Computed values

formula	space group	case	functional	remark	result
SiSe	Imma	-	QSGW	-	computed band gap Eg 1.39 eV
ordered In0.5Al0.5P0.5As0.5	R3m	-	PBEsol	-	volume per atom 24.1 Å3/atom
Pd1 Ta4	I4/m	at 2.5 GPa	PET-OMat-S (machine-learned potential)	-	volume per atom 17.5 Å3/atom
Ag5 Cu3	I4mm	-3% uniaxial strain along [100], other dimensions held	HSE06	-	DOS within ~0.2 eV of EF 0.212 states/eV per atom; elastic strain energy 6.488 meV per atom; uniaxial stress (tension positive) -4.397 GPa
TiTa2W8	C2/m	-	HSE06	-	volume per atom 16.1 Å3/atom
C2H12F6N6Ti	C2/m	+1.2% biaxial strain in the (001) plane	GW (G0W0 from r2SCAN)	-	computed band gap Eg 7.20 eV
Ag1 Co2 Zr2	P4/mbm	-	r2SCAN+rVV10	-	volume per atom 16.0 Å3/atom
Bi1 La1 Lu1 Sb1	R3m	-	MACE-MPA-0 (machine-learned potential)	-	heat of formation -1.03 eV atom⁻¹
high quartz (silica)	-	+1.6% uniaxial strain along [0001]	PBEsol	doubtful	hole eff. mass (directional harmonic avg.) 2.525 m_e
Al4 Co1 Pt2	P4/mmm	-	r2SCAN	-	volume per atom 14.9 Å3/atom
Ca3Ga3Si2SbO14	P321	+3% biaxial strain in the (0001) plane	r2SCAN	-	elastic strain energy 11.22 meV per atom; mean in-plane stress σ∥ (positive = tensile) 4.975 GPa
Cs1 I6 Mn1 Sc1	P312	+3% biaxial strain in the (0001) plane, other dimensions held	PBEsol+DMFT	-	largest long-lived d-shell local moment in the paramagnetic state 4.857 Bohr magnetons; max. instantaneous d moment 4.872 Bohr magnetons
As1 O4 Sc4	I4/m	-	MACE-MPA-0 (machine-learned potential)	-	lowest q = 0 optical phonon frequency ν_opt (minus sign if imaginary) 52.26 cm^-1
Co2 Pt1 Sc1	P4/mmm	spins up-down-up-down	HISS	-	DOS within ~0.4 eV of EF 0.262 states/eV per atom; highest spin magnetic moment among all atomic sites 1.659 Bohr magnetons
Ag2 Co2 In3 Sb3	P3m1	-1.2% uniaxial strain along [1-100]	r2SCAN	-	DOS within ~0.2 eV of EF 0.497 states/eV per atom; elastic strain energy 0.567 meV per atom; uniaxial stress (tension positive) -0.729 GPa
Ni1 Rh1 Si2 Sr2	P-4m2	-	PBEsol	-	computed band gap Eg 0.00 eV